r²SCAN gives Y2Mg2In (space group R-3m) a states at the Fermi level per eV per atom of its element (Y 4d) of 1.57, a states at the Fermi level per eV per atom of its element (In 5s) of 0.027 and a states at the Fermi level per eV per atom of its element (In 5p) of 0.52.

r²SCAN gives tetragonal CuSn4Sr2Zn3 (space group P-4m2) a states at the Fermi level per eV per atom of its element (Sr 4d) of 0.27, a states at the Fermi level per eV per atom of its element (Cu 3d) of 0.13, a states at the Fermi level per eV per atom of its element (Zn 3d) of 0.011, a states at the Fermi level per eV per atom of its element (Sn 5s) of 0.044 and a states at the Fermi level per eV per atom of its element (Sn 5p) of 0.42.

r²SCAN gives orthorhombic Al2CaZn (space group Cmcm) a states at the Fermi level per eV per atom of its element (Ca 3d) of 0.34, a states at the Fermi level per eV per atom of its element (Zn 3d) of 0.009 and a states at the Fermi level per eV per atom of its element (Al 3p) of 0.32.

r2SCAN+U gives tetragonal Mg30O32VY (space group P4/mmm) a states at the Fermi level per eV per atom of its element (Y 4d) of 0.087, a states at the Fermi level per eV per atom of its element (V 3d) of 0.021 and a states at the Fermi level per eV per atom of its element (O 2p) of 0.006.

r²SCAN gives orthorhombic Al5CuTi6 (space group Cmmm) a states at the Fermi level per eV per atom of its element (Ti 3d) of 0.57, a states at the Fermi level per eV per atom of its element (Cu 3d) of 0.10 and a states at the Fermi level per eV per atom of its element (Al 3p) of 0.13.

r²SCAN gives hexagonal As4Co6Ni (space group P-6m2) a states at the Fermi level per eV per atom of its element (Co 3d) of 0.64, a states at the Fermi level per eV per atom of its element (Ni 3d) of 0.19, a states at the Fermi level per eV per atom of its element (As 4s) of 0.028 and a states at the Fermi level per eV per atom of its element (As 4p) of 0.13.

r²SCAN predicts that Y2HfRh3 (space group P-3m1) has a states at the Fermi level per eV per atom of its element (Y 4d) of 0.33, a states at the Fermi level per eV per atom of its element (Hf 5d) of 0.55 and a states at the Fermi level per eV per atom of its element (Rh 4d) of 0.56.

r²SCAN predicts that orthorhombic Ga9Pd2Y3 (space group Immm) has a states at the Fermi level per eV per atom of its element (Y 4d) of 0.35, a states at the Fermi level per eV per atom of its element (Pd 4d) of 0.14, a states at the Fermi level per eV per atom of its element (Ga 4s) of 0.037 and a states at the Fermi level per eV per atom of its element (Ga 4p) of 0.099.

r²SCAN predicts that Y4Ir3Ga (space group Pmm2) has a states at the Fermi level per eV per atom of its element (Y 4d) of 0.53, a states at the Fermi level per eV per atom of its element (Ir 5d) of 0.35, a states at the Fermi level per eV per atom of its element (Ga 4s) of 0.026 and a states at the Fermi level per eV per atom of its element (Ga 4p) of 0.77.

r²SCAN predicts that tetragonal CoRh4Sc5 (space group P4/mmm) has a states at the Fermi level per eV per atom of its element (Sc 3d) of 0.22, a states at the Fermi level per eV per atom of its element (Co 3d) of 0.14 and a states at the Fermi level per eV per atom of its element (Rh 4d) of 0.17.

r²SCAN gives tetragonal InNi2Ti2 (space group P42/mnm) a states at the Fermi level per eV per atom of its element (Ti 3d) of 0.87, a states at the Fermi level per eV per atom of its element (Ni 3d) of 0.33, a states at the Fermi level per eV per atom of its element (In 5s) of 0.020 and a states at the Fermi level per eV per atom of its element (In 5p) of 0.30.

r²SCAN predicts that monoclinic AuGaZn2 (space group P21/m) has a states at the Fermi level per eV per atom of its element (Au 5d) of 0.057, a states at the Fermi level per eV per atom of its element (Zn 3d) of 0.006, a states at the Fermi level per eV per atom of its element (Ga 4s) of 0.072 and a states at the Fermi level per eV per atom of its element (Ga 4p) of 0.33.

r2SCAN+rVV10 predicts that orthorhombic As2BaNa (space group Pnma) has a states at the Fermi level per eV per atom of its element (Ba 5d) of 0.13, a states at the Fermi level per eV per atom of its element (As 4s) of 0.028 and a states at the Fermi level per eV per atom of its element (As 4p) of 0.34.

r²SCAN predicts that Hf2Rh3Sn2 (space group R3m) has a states at the Fermi level per eV per atom of its element (Hf 5d) of 0.42, a states at the Fermi level per eV per atom of its element (Rh 4d) of 0.50, a states at the Fermi level per eV per atom of its element (Sn 5s) of 0.016 and a states at the Fermi level per eV per atom of its element (Sn 5p) of 0.34.

r²SCAN predicts that orthorhombic AuNbTaZn (space group Cmm2) has a states at the Fermi level per eV per atom of its element (Ta 5d) of 0.73, a states at the Fermi level per eV per atom of its element (Nb 4d) of 0.69, a states at the Fermi level per eV per atom of its element (Au 5d) of 0.10 and a states at the Fermi level per eV per atom of its element (Zn 3d) of 0.013.

r²SCAN gives hexagonal Cu6La2Y (space group P6/mmm) a states at the Fermi level per eV per atom of its element (La 5d) of 1.07, a states at the Fermi level per eV per atom of its element (La 4f) of 0.13, a states at the Fermi level per eV per atom of its element (Y 4d) of 0.92 and a states at the Fermi level per eV per atom of its element (Cu 3d) of 0.074.